DFT results

| Compound | Case | Method | Remark | Result |
|---|---|---|---|---|
| amorphous InGaZnO4 of low density (5.24 g/cm³) | O atom (bonded to 3 In and 1 Zn; 3.21 Å from the defect) at an O vacancy holding two H (charge +2; as one H on metal and a hydroxyl; the missing O was bonded to 2 In and 1 Ga; nearest metals Ga at 1.8 Å, In at 2.3 Å, In at 2.4 Å, Ga at 3.2 Å and In at 3.4 Å) | r²SCAN | not checked against measurements; a learned potential made the glass; without the cell's charged background, about 0.2 eV higher per unit of positive charge; with the core hole its sign may differ | O 1s binding energy shift without final-state effects, relative to the O average in the defect-free film 0.72 eV; O 1s binding energy shift in the initial-state approximation, relative to the same atom without the defect 0.26 eV |
| hydrogenated amorphous carbon (a-C:H) with 36% H (modelled as C96H54) | reaction C=C + HF → C(F)-CH of one molecule with one C=C bond, at one 1.34 Å bond picked for a low transition state, with the attacked C bonded to 3 C, and the double bond's other C to 1 H and 2 C at angles of 116° and 128° to the bond, with the molecule beside it, before it reacts | r2SCAN+rVV10 | the glass is a bond-switching model | Bader atomic charge Q of the attacked carbon centre 0.07 e; Bader charge of the double bond's other C -0.25 e; net Bader charge on the reacting molecule's F -0.80 e; transferred-H Bader charge 0.71 e |